{"compound": "Cs2Th(PO4)2", "space_group": "I41/amd", "method": "r2SCAN with spin–orbit coupling", "spin splitting of the valence band [meV]": 0.00, "linear-in-k valence-band spin-splitting parameter [eV Å]": 0.00, "conduction-band spin splitting [meV]": 0.00, "SOC-induced spin-splitting parameter α (conduction band) [eV Å]": 0.00}
{"compound": "GaSbS3", "space_group": "Pnma", "method": "r2SCAN with spin–orbit coupling", "spin splitting of the valence band [meV]": 0.00, "linear-in-k valence-band spin-splitting parameter [eV Å]": 0.00, "conduction-band spin splitting [meV]": 0.00, "SOC-induced spin-splitting parameter α (conduction band) [eV Å]": 0.00}
{"compound": "Cs2SeBr4", "space_group": "I4/mmm", "method": "r2SCAN with spin–orbit coupling", "spin splitting of the valence band [meV]": 0.00, "linear-in-k valence-band spin-splitting parameter [eV Å]": 0.00, "conduction-band spin splitting [meV]": 0.00, "SOC-induced spin-splitting parameter α (conduction band) [eV Å]": 0.00}
{"compound": "TlBiGeS3", "space_group": "P21/m", "method": "r2SCAN with spin–orbit coupling", "spin splitting of the valence band [meV]": 0.00, "linear-in-k valence-band spin-splitting parameter [eV Å]": 0.00, "conduction-band spin splitting [meV]": 0.00, "SOC-induced spin-splitting parameter α (conduction band) [eV Å]": 0.00}
{"compound": "Li2BaGeSe3S", "space_group": "Cm", "method": "r2SCAN with spin–orbit coupling", "spin splitting of the valence band [meV]": 3, "linear-in-k valence-band spin-splitting parameter [eV Å]": 0.12, "conduction-band spin splitting [meV]": 0.00, "SOC-induced spin-splitting parameter α (conduction band) [eV Å]": 0.07}
{"compound": "CsH4I3", "space_group": "C2/m", "method": "r2SCAN with spin–orbit coupling", "spin splitting of the valence band [meV]": 0.00, "linear-in-k valence-band spin-splitting parameter [eV Å]": 0.00, "conduction-band spin splitting [meV]": 0.00, "SOC-induced spin-splitting parameter α (conduction band) [eV Å]": 0.00}
{"compound": "CaHAsO4·2H2O", "space_group": "Cc", "method": "r2SCAN with spin–orbit coupling", "spin splitting of the valence band [meV]": 1, "conduction-band spin splitting [meV]": 0.00}
{"compound": "TiIrZnGa", "space_group": "F-43m", "method": "r2SCAN with spin–orbit coupling", "spin splitting of the valence band [meV]": 0.00, "conduction-band spin splitting [meV]": 0.00, "SOC-induced spin-splitting parameter α (conduction band) [eV Å]": 0.05}
{"compound": "KNa2YCl6", "space_group": "R3", "method": "r2SCAN with spin–orbit coupling", "spin splitting of the valence band [meV]": 21, "linear-in-k valence-band spin-splitting parameter [eV Å]": 0.10, "conduction-band spin splitting [meV]": 22}
{"compound": "C13H18N2OS", "space_group": "Cc", "method": "r2SCAN with spin–orbit coupling", "spin splitting of the valence band [meV]": 0.00, "conduction-band spin splitting [meV]": 0.00}
{"compound": "HgCd2O2Cl2", "space_group": "C2/m", "method": "r2SCAN with spin–orbit coupling", "spin splitting of the valence band [meV]": 0.00, "linear-in-k valence-band spin-splitting parameter [eV Å]": 0.00, "conduction-band spin splitting [meV]": 0.00, "SOC-induced spin-splitting parameter α (conduction band) [eV Å]": 0.00}
{"compound": "CsSnSb", "space_group": "P63mc", "method": "r2SCAN with spin–orbit coupling", "spin splitting of the valence band [meV]": 150, "conduction-band spin splitting [meV]": 37, "SOC-induced spin-splitting parameter α (conduction band) [eV Å]": 1.1}
{"compound": "Li5InCl8", "space_group": "F-43m", "method": "r2SCAN with spin–orbit coupling", "spin splitting of the valence band [meV]": 0.00, "conduction-band spin splitting [meV]": 0.00}
{"compound": "NaLiY2Cl8", "space_group": "Cmmm", "method": "r2SCAN with spin–orbit coupling", "spin splitting of the valence band [meV]": 0.00, "linear-in-k valence-band spin-splitting parameter [eV Å]": 0.00, "conduction-band spin splitting [meV]": 0.00, "SOC-induced spin-splitting parameter α (conduction band) [eV Å]": 0.00}
{"compound": "CuGe2P3", "space_group": "Cc", "method": "r2SCAN with spin–orbit coupling", "spin splitting of the valence band [meV]": 1, "linear-in-k valence-band spin-splitting parameter [eV Å]": 0.08, "conduction-band spin splitting [meV]": 1}
{"compound": "TlPb2Ta3O10", "space_group": "P4/mmm", "method": "r2SCAN with spin–orbit coupling", "spin splitting of the valence band [meV]": 0.00, "linear-in-k valence-band spin-splitting parameter [eV Å]": 0.00, "conduction-band spin splitting [meV]": 0.00, "SOC-induced spin-splitting parameter α (conduction band) [eV Å]": 0.00}
{"compound": "C6H12CaO14P2", "space_group": "P-1", "method": "r2SCAN with spin–orbit coupling", "spin splitting of the valence band [meV]": 0.00, "linear-in-k valence-band spin-splitting parameter [eV Å]": 0.00, "conduction-band spin splitting [meV]": 0.00, "SOC-induced spin-splitting parameter α (conduction band) [eV Å]": 0.00}
{"compound": "Cs2Zn(CO3)2", "space_group": "R-3m", "method": "r2SCAN with spin–orbit coupling", "spin splitting of the valence band [meV]": 0.00, "linear-in-k valence-band spin-splitting parameter [eV Å]": 0.00, "conduction-band spin splitting [meV]": 0.00, "SOC-induced spin-splitting parameter α (conduction band) [eV Å]": 0.00}
{"compound": "SrMgBr4", "space_group": "P2/m", "method": "r2SCAN with spin–orbit coupling", "spin splitting of the valence band [meV]": 0.00, "linear-in-k valence-band spin-splitting parameter [eV Å]": 0.00, "conduction-band spin splitting [meV]": 0.00, "SOC-induced spin-splitting parameter α (conduction band) [eV Å]": 0.00}
{"compound": "NaAuF5", "space_group": "P-1", "method": "r2SCAN with spin–orbit coupling", "spin splitting of the valence band [meV]": 0.00, "linear-in-k valence-band spin-splitting parameter [eV Å]": 0.00, "conduction-band spin splitting [meV]": 0.00, "SOC-induced spin-splitting parameter α (conduction band) [eV Å]": 0.00}
{"compound": "IrI3", "space_group": "C2/m", "method": "r2SCAN with spin–orbit coupling", "spin splitting of the valence band [meV]": 0.00, "linear-in-k valence-band spin-splitting parameter [eV Å]": 0.00, "conduction-band spin splitting [meV]": 0.00, "SOC-induced spin-splitting parameter α (conduction band) [eV Å]": 0.00}
{"compound": "Bi4SnS7", "space_group": "P21/m", "method": "r2SCAN with spin–orbit coupling", "spin splitting of the valence band [meV]": 0.00, "linear-in-k valence-band spin-splitting parameter [eV Å]": 0.00, "conduction-band spin splitting [meV]": 0.00, "SOC-induced spin-splitting parameter α (conduction band) [eV Å]": 0.00}
{"compound": "Cs2Pd3S4", "space_group": "Fmmm", "method": "r2SCAN with spin–orbit coupling", "spin splitting of the valence band [meV]": 0.00, "linear-in-k valence-band spin-splitting parameter [eV Å]": 0.00, "conduction-band spin splitting [meV]": 0.00, "SOC-induced spin-splitting parameter α (conduction band) [eV Å]": 0.00}
{"compound": "CsCdBr3", "space_group": "P63/mmc", "method": "r2SCAN with spin–orbit coupling", "spin splitting of the valence band [meV]": 0.00, "linear-in-k valence-band spin-splitting parameter [eV Å]": 0.00, "conduction-band spin splitting [meV]": 0.00, "SOC-induced spin-splitting parameter α (conduction band) [eV Å]": 0.00}
{"compound": "Y3NCl6", "space_group": "P-1", "method": "r2SCAN with spin–orbit coupling", "spin splitting of the valence band [meV]": 0.00, "linear-in-k valence-band spin-splitting parameter [eV Å]": 0.00, "conduction-band spin splitting [meV]": 0.00, "SOC-induced spin-splitting parameter α (conduction band) [eV Å]": 0.00}
{"compound": "C22H24N2O6S", "space_group": "P1", "method": "r2SCAN with spin–orbit coupling", "spin splitting of the valence band [meV]": 1, "conduction-band spin splitting [meV]": 0.00}
{"compound": "RbKZnF4", "space_group": "I4mm", "method": "r2SCAN with spin–orbit coupling", "spin splitting of the valence band [meV]": 0.00, "conduction-band spin splitting [meV]": 0.00}
{"compound": "Sr2Si2O5(OH)2·H2O", "space_group": "Fdd2", "method": "r2SCAN with spin–orbit coupling", "spin splitting of the valence band [meV]": 0.00, "conduction-band spin splitting [meV]": 0.00}
{"compound": "LaO(OH)", "space_group": "P21/m", "method": "r2SCAN with spin–orbit coupling", "spin splitting of the valence band [meV]": 0.00, "linear-in-k valence-band spin-splitting parameter [eV Å]": 0.00, "conduction-band spin splitting [meV]": 0.00, "SOC-induced spin-splitting parameter α (conduction band) [eV Å]": 0.00}
{"compound": "C16H17NO4", "space_group": "P21", "method": "r2SCAN with spin–orbit coupling", "spin splitting of the valence band [meV]": 0.00, "conduction-band spin splitting [meV]": 0.00}
{"compound": "C16H15N3O2", "space_group": "Cc", "method": "r2SCAN with spin–orbit coupling", "spin splitting of the valence band [meV]": 0.00, "conduction-band spin splitting [meV]": 0.00}
{"compound": "Y2(SO4)3", "space_group": "R-3c", "method": "r2SCAN with spin–orbit coupling", "spin splitting of the valence band [meV]": 0.00, "linear-in-k valence-band spin-splitting parameter [eV Å]": 0.00, "conduction-band spin splitting [meV]": 0.00, "SOC-induced spin-splitting parameter α (conduction band) [eV Å]": 0.00}